Simulation summary

At the PBEsol level, the step along [1-12] on the (110) surface of Rh [Fm-3m] (unreconstructed, one layer high) (remark: the same calculation in r2SCAN+rVV10 missed its lab check; not converged with the slab's thickness or the k-mesh; sensitive to numerical error, as the lowest step costs so little) shows a step energy ratio β/β_[1$\bar{1}$0] (per unit length) of 112.23. According to PBEsol, polar orthorhombic (Pca21) ZrO2 ((011) film at +3% biaxial strain, uniform polarization reversal with the polar and spacer layers swapping roles) (remark: the same calculation in r2SCAN+rVV10 missed its lab check; real films switch at far lower fields) has an intrinsic coercive field from the maximum slope of the switching path, forward of 7.9 MV/cm and an intrinsic E$_{c}$ from the steepest slope of the path (backward) of 8.0 MV/cm. According to PBEsol, interstitial Ru in rutile SnO2 [P42/mnm] (in the lowest form on its migration path) (remark: a rival form or path lies close; the supercell may bias an open shell's anisotropy; not checked against measurements) has a lowest diagonal component of the elastic dipole tensor in its principal axes, for charge state +2 and a Fermi level at the valence band edge (positive if it swells the crystal) of 7.2 eV, a median eigenvalue of P$_{ij}$ for q = +2 and E$_{F}$ = E$_{v}$ (positive = lattice expansion) of 10.2 eV and a largest principal elastic dipole component, q = +2, Fermi level referenced to and set at the VBM (positive sign for lattice dilation) of 22.9 eV. At the rev-vdW-DF2 level, the band of the antisymmetric C-H stretch of CH3 bonded to Si (2 modes per cell) at the reacting site after the step SiH3CH3(g) → SiH3* + CH3* (at the two atoms of one dimer (bare Si and bare Si)) on otherwise H-covered Si(001)-2×1 (2.4 nm² cell) (remark: the product may have lower forms) shows a ⟨d⟩ of the stretching bonds of 1.102 angstrom. At the r2SCAN+rVV10 on rev-vdW-DF2 geometries level, an ordered monolayer of the carboxylic acid C7H5F9O2 (R-COOH → RCOO* + H*, R = 1H,1H,2H,2H-perfluorohexyl, H* on a surface anion) on pristine anatase TiO$_{2}$(101) (remark: not checked against measurements; a small difference, which magnifies errors) shows a reaction energy per additional molecule as coverage goes from 2.07 to 2.58 nm⁻² (negative if favourable) of -2.2 eV and a reaction energy per additional molecule as coverage goes from 2.58 to 3.45 nm⁻² (negative if favourable) of -1.6 eV. According to r2SCAN+rVV10, hexagonal tungsten sulfide (WS$_{2}$) [P6$_{3}$/mmc] (2H polytype, in shear on (10-10) along [-12-10], other stresses relaxed) (remark: past the first instability in r2SCAN+rVV10) has a ρv² of the slowest elastic wave under 14% shear strain of -0.2 GPa, a ρv² of the slowest elastic wave under 17.5% shear strain of -4.1 GPa and a ρv² of the slowest elastic wave under 21% shear strain of -8.4 GPa. At the RPBE ΔSCF on r2SCAN+rVV10 geometries level, an F atom (bonded to Ta, and to Mo of the surface; one of 3 alike) of intact adsorbed TaF5 on clean Mo(110) (coverage 0.89 per nm²) (remark: its lab check passed, but had no case like this; partly dissociated, with a bond stretched by over 18%) shows a F 1s binding energy (referenced to the Fermi level, calibrated to one measured line) of 684.89 eV. At the r2SCAN ΔSCF on r2SCAN+rVV10 geometries level, a surface N atom (bonded to 3 Si; 2.0 Å below the adsorbate-free surface's top heavy atom; one of 3 alike) beside intact adsorbed HNMe2 on bare β-Si3N4(10-10) (coverage 0.76 per nm²) (remark: its lab check passed, but had no case like this; a bond of the surface opens) shows a N 1s core-level binding energy (CLBE, from the surface's pre-adsorption vacuum level, aligned to one measured peak) of 403.23 eV, a ΔBE(N 1s) vs. the substrate peak of -0.28 eV, an initial-state contribution to the N 1s core-level shift relative to the substrate peak of -0.10 eV and a core-hole screening contribution to the N 1s BE shift relative to the substrate signal of -0.18 eV. According to HSE06, a lithium-for-aluminum substitution in luzonite Ga$_{3}$AlAs$_{4}$ [P$\bar{4}$3m] (an ordered alloy) (remark: a further charge may be stable) has a highest stable charge state of 0.00 e and a lowest stable defect charge state of -2 e. At the PBE0-D3(BJ)//ωB97X-D3(BJ) level, the product complex of the gas-phase ligand exchange BHBr2 + BH3 → BH2Br + BH2Br (singlet) (remark: not checked against measurements) shows a 298 K enthalpy referenced to the isolated reactants of -124.8 kJ mol⁻¹. According to PBEsol on HSE06 geometries, an N vacancy (charge +1; 1.6 Å into the Al0.25Ga0.75N from the interface at the N face (000-1) of GaN; nearest its centre are Ga at 2.0 Å, Ga at 2.0 Å and Ga at 2.0 Å) in a stack of pseudomorphic Al$_{0.25}$Ga$_{0.75}$N/GaN(0001) (remark: atoms' shifts narrowly missed their lab check; one small model of the interface; the alloy is an ordered stand-in) has a defect-induced initial-state Ga 2p binding-energy shift averaged over 3 atoms 2.0 Å from the defect center of 0.89 eV, an Al 2p ΔBE due to the defect (initial state, single atom, r = 2.0 Å from the defect centre) of 1.07 eV, a defect-induced initial-state N 1s binding-energy shift averaged over 5 atoms 3.1 Å from the defect center of 0.49 eV, a mean initial-state N 1s core-level shift (CLS) in binding energy due to the defect for 5 atoms at 3.2 Å from its centre (lower in value of 2 inequivalent sets there) of 0.47 eV, a defect-induced chemical shift of the nitrogen 1s binding energy (initial state, one atom, higher-valued of 2 environments at 3.2 Å from the defect centre) of 0.56 eV and a Ga 2p ΔBE due to the defect (initial state, single atom, r = 3.2 Å from the defect centre) of 0.37 eV. According to r2SCAN, an H atom (of a hydroxyl; nearest O at 0.989 and 1.92 Å; its O has Ga at 2.08 Å (which has 5 O), In at 2.18 Å (5 O), In at 2.38 Å (6 O)) at interstitial H (charge +1; as a hydroxyl; nearest metals Ga at 2.4 Å, Zn at 2.5 Å, In at 2.6 Å, In at 2.8 Å and Zn at 3.4 Å) in a-In–Ga–Zn–O with cation ratio In:Ga:Zn = 1:4:1 (remark: such values missed their lab check, which had only other elements; a learned potential made the glass) has a ²H QCC (C_Q) of 0.227 MHz and a η (EFG) of 0.04.